r2SCAN + SOC predicts that tetragonal Co3Rh4 in I4/mmm, no. 139 has a magnetocrystalline anisotropy energy per unit volume of 1.61 MJ/m³, a MAE of 0.30 meV per magnetic atom, a magnetocrystalline anisotropy field μ₀H_A of 3.1 T, a magnetic hardness parameter √(K/(μ₀M_s²)) of 1.10, a theoretical maximum energy product of 335 kJ/m³ and a magnetization due to electron spin of 1.30 T.
r2SCAN + SOC predicts that orthorhombic MoCo2Zn2 in Cmmm, no. 65 has a magnetocrystalline anisotropy energy per unit volume of 0.53 MJ/m³ and a MAE of 0.11 meV per magnetic atom.